First-principles data

zinc blende SiGe, (110) surface plane, 7.9 Å slab, dangling bonds saturated with H | GGA-PBEsol | surface energy referenced to the bulk and molecular H<sub>2</sub> 0.261 J m⁻²
α-Ge, (111) surface plane, 13.3 Å slab, dangling bonds saturated with H | PET-OMAD-S (machine-learned potential) | surface energy referenced to the bulk and molecular H<sub>2</sub> 0.279 J m⁻²
2H-SiC (space group P6<sub>3</sub>mc, hexagonal), (10-10) surface plane, 13.3 Å slab, dangling bonds saturated with H | DFT-LDA (remark: doubtful: it includes the strain energy of another functional's geometry) | surface energy referenced to the bulk and molecular H<sub>2</sub> -0.113 J m⁻²
Si-III, (110) surface plane, 9.3 Å slab, dangling bonds saturated with H | WC (remark: doubtful: it includes the strain energy of another functional's geometry) | surface energy referenced to the bulk and molecular H<sub>2</sub> 0.168 J m⁻²